Computed values

polar HfO2 with an O3c vacancy next to Si and Zr (Δμ(O) = −1.5 eV) was studied in VASP (PBEsol, Makov-Payne), where its relaxation energy of the first electron equals 1.21 eV, its optical depth of the first electron equals 2.59 eV, its correlation energy U equals -0.454 eV and its binding energy equals 1.07 eV.
defect complex of a threefold-coordinated vacancy and an adjacent germanium impurity in ZrO2 at Δμ(O) = −3.9 eV was studied in VASP (HSE06 single points, Freysoldt), where its relaxation energy of the first electron equals 1.63 eV, its optical depth of the first electron equals 3.67 eV, its correlation energy U equals -0.525 eV and its binding energy equals 0.486 eV.